Calculated properties

Crystal	Space group	Case	Method	Remark	LDA max. site moment [μ_B]
Nd4Mg3Co2	No. 10	compare: elements	LDA	4f moments left out	0.00